Simulation summary

As1 Ga1 O4 (101) (C222<sub>1</sub>) / r2SCAN / surface energy σ: 0.8 J/m²
Ba6Ga7O16 (I-43d), (100) surface / r2SCAN / surface energy σ: 0.6 J/m²
orthorhombic BaNb<sub>2</sub>O<sub>6</sub> (130) (C222<sub>1</sub>) / r2SCAN / surface energy σ: 1.0 J/m²
BaY2NiO5 (Immm), (011) surface / r2SCAN / surface energy σ: 1.1 J/m²
Re3Fe13 (Amm2), (100) surface / r2SCAN / surface energy σ: 2.7 J/m²
As3 Ge2 Hg2 P1 (310) (C2) / r2SCAN+rVV10 / surface energy σ: 0.7 J/m²
Ho1 Rh4 Si2 (210) (Pnma) / r2SCAN / surface energy σ: 1.9 J/m²
Ni3Sn (P63/mmc), (10-10) surface, no spin / PBEsol / surface energy σ: 1.6 J/m²